According to r2SCAN+SOC, a platinum-for-gold substitution in tetragonal ZrAuAl₂ (P4/mmm, tetragonal) (substituted fraction x = 1/8) has a DOS within ~0.4 eV of EF of 0.370 states/eV per atom. According to rVV10, a neutral native platinum interstitial in monoclinic Pt₅PdSe₁₂ (C2/m, monoclinic) (36 atoms per supercell) has a DOS within ~0.4 eV of EF of 0.391 states/eV per atom. At the DFT-r2SCAN level, Ga substituting for Pd in MnP-type PdSi (Pnma) (1 in 16) shows a DOS within ~0.4 eV of EF of 0.297 states/eV per atom. According to DFT (LDA), tetragonal Ti₅AlSn₂ (I4/mcm, tetragonal) has a DOS within ~0.4 eV of EF of 1.184 states/eV per atom. At the DFT-r2SCAN level, a germanium-for-aluminum substitution (10-fold site) in orthorhombic PdAl₂ (Pnma, orthorhombic) (substituted fraction x = 1/16) shows a DOS within ~0.4 eV of EF of 0.225 states/eV per atom. According to GAM, cubic Hf₄AgAu₃Cu₁₆ (P-43m, cubic) has a DOS within ~0.4 eV of EF of 0.405 states/eV per atom. According to MVS, a neutral vanadium-on-germanium antisite defect in cubic V₆IrGe (Pm-3, cubic) (32 atoms per supercell) has a DOS within ~0.4 eV of EF of 0.890 states/eV per atom. At the PBEsol+SOC level, fluorite-type PtSn₂ shows a DOS within ~0.4 eV of EF of 0.391 states/eV per atom. At the r2SCAN+SOC level, a phosphorus-for-carbon substitution in orthorhombic Zr₄SiC₂ (Cmcm, orthorhombic) (substituted fraction x = 1/8) shows a DOS within ~0.4 eV of EF of 0.442 states/eV per atom. According to DFT (LDA), a chlorine-for-selenium substitution in rhombohedral YScSe₂ (R-3m, rhombohedral) (substituted fraction x = 1/14) has a DOS within ~0.4 eV of EF of 0.583 states/eV per atom. At the DFT-r2SCAN level, Li substituting for Au in SrMgAu2Ge2 (C2/m) (1 in 8) (remark: doubtful) shows a DOS within ~0.4 eV of EF of 0.388 states/eV per atom. At the DFT-PBEsol level, a neutral silicon vacancy in hexagonal Zr₂Cr₃Si (P6₃/mmc, hexagonal) (36 atoms per supercell) shows a DOS within ~0.4 eV of EF of 0.991 states/eV per atom. At the r2SCAN+SOC level, monoclinic Nb₅Cu (P2/m, monoclinic) shows a DOS within ~0.4 eV of EF of 0.988 states/eV per atom. According to BEEF-vdW, In substituting for Zn in Y5Zn2Bi (I4/mcm) (1 in 8) has a DOS within ~0.4 eV of EF of 1.002 states/eV per atom. At the DFT-HSE06 level, tetragonal PdRhNi₂AsP (P4mm, tetragonal) shows a DOS within ~0.4 eV of EF of 0.320 states/eV per atom and an enthalpy of mixing ΔH_mix from the P4mm end members Rh₂Ni₂AsP and Pd₂Ni₂AsP of 7.183 meV atom⁻¹. According to HISS, a molybdenum-for-zirconium substitution (site 1 of 4) in trigonal HfZr₄TiN₆ (P3m1, trigonal) (substituted fraction x = 1/16) has a DOS within ~0.4 eV of EF of 0.263 states/eV per atom.